a single tin atom on the (100) face of iridium was studied in r2SCAN+rVV10, where its adatom–Ir bond length (shortest) at the lowest-barrier diffusion transition state equals 2.62 Å, its vertical distance above the clean surface's outermost atom at the saddle of the minimum-barrier hop equals 2.24 Å, its QTAIM (Bader) charge at the saddle point of the lowest-barrier hop equals 0.69 e and its magnitude of the adatom's Hirshfeld spin moment at the transition state of the lowest-barrier hop equals 0.00 Bohr magnetons.